Computed values

compound & system & functional & remark & result \\
\hline
Lu(101̄0) (P6₃/mmc)/MoO₃(100) (Pnma) interface & - & r2SCAN+rVV10 with HSE06 band edges & this method failed a lab check: a barrier's change between two metals on one substrate & electron barrier height 0.24 eV; hole barrier height 2.97 eV \\
Mg₅Ga₂/ZnO(0001̄) interface & - & DFT-r2SCAN & - & interface energy -5.14 J/m2 \\
Si₁₋ₓGeₓ (x = 0.53125)/Si₁₋ₓSnₓ (x = 0.03125) interface, strained to Si₀.₅Ge₀.₅ (001) & - & HSE06 + spin-orbit coupling & - & electron barrier from Si₀.₄₆₈₇₅Ge₀.₅₃₁₂₅ into Si₀.₉₆₈₇₅Sn₀.₀₃₁₂₅ -0.397 eV; hole barrier from Si₀.₄₆₈₇₅Ge₀.₅₃₁₂₅ into Si₀.₉₆₈₇₅Sn₀.₀₃₁₂₅ 0.256 eV; calculated band gap Eg of Si₀.₄₆₈₇₅Ge₀.₅₃₁₂₅ 0.965 eV; calculated band gap Eg of Si₀.₉₆₈₇₅Sn₀.₀₃₁₂₅ 0.824 eV \\
AlₓGa₁₋ₓAs (x = 0.5625)/AlAs interface, strained to AlAs₀.₆₂₅P₀.₃₇₅ (001) & - & HSE06 + spin-orbit coupling & - & electron barrier from Al₀.₅₆₂₅Ga₀.₄₃₇₅As into AlAs -0.245 eV; hole barrier from Al₀.₅₆₂₅Ga₀.₄₃₇₅As into AlAs 0.266 eV; calculated band gap Eg of Al₀.₅₆₂₅Ga₀.₄₃₇₅As 1.856 eV; calculated band gap Eg of AlAs 1.877 eV \\
Hf/Ga₂AsSb(110) interface & - & r2SCAN with HSE06 band edges & this method failed a lab check: a barrier's change between two contacts on one III–V crystal; this method failed a lab check: a barrier's change between two nitrides or other such compounds on Si or Ge & electron barrier height 0.05 eV; hole barrier height 0.36 eV \\
I-42m Ag2BaGeS4(001) on Pm-3m Ca3PN(110) & - & r2SCAN+rVV10 & - & work of separation 0.96 J/m2; shortest interfacial contact distance 2.12 Å; potential step due to the interface dipole 1.73 eV \\
amorphous HfO₂ with a Tc metal gate & - & DFT-r2SCAN & a learned potential made the glass & electrode work function (WF) after interface cleavage 4.229 eV; work of adhesion Wad for rigid separation 2.627 J/m2 \\
Pm-3m Ni3Si(110) on I-42d CuInTe2(110) & - & r2SCAN+rVV10 & - & shortest interfacial contact distance 2.40 Å; potential step due to the interface dipole -0.32 eV \\
Ge_Si at the NiSi(212)/Si(001) interface & impurity sheet density 1.69×10¹⁴ cm⁻² & DFT-r2SCAN & the contact is strongly strained; an idealized interface; this method failed its lab check & relative energy when substituting for Si in the bulk-like region of Si (main interface site = 0) 0.05 eV; energy at the substitutional site in the seventh Si atomic layer relative to the main interface site 0.04 eV; energy at the substitutional site in the third Si atomic layer relative to the main interface site 0.00 eV; energy at the substitutional site in the second Si atomic layer relative to the main interface site 0.01 eV; energy on the substitutional site in the first atomic layer of Si relative to the main interface site 0.06 eV; E_rel (Si site, NiSi interior, main interface site = 0) 0.46 eV \\
CuBS₂(101) (I4̄2d) covered by Bi₄Si₃O₁₂(110) (I4̄3d) & - & r2SCAN+rVV10 with HSE06 band edges & - & hole barrier from Bi₄Si₃O₁₂ into CuBS₂ -1.62 eV \\
YPd3 on GaN(000-1) & - & DFT-r2SCAN & - & interface energy 1.15 J/m2 \\
Si(110) (Fd3̄m) covered by RbPrSe₂(101̄4) (R3̄m) & - & r2SCAN+rVV10 with HSE06 band edges & 4f levels left out & hole barrier from RbPrSe₂ into Si -1.01 eV; electron barrier from Si into RbPrSe₂ 0.39 eV \\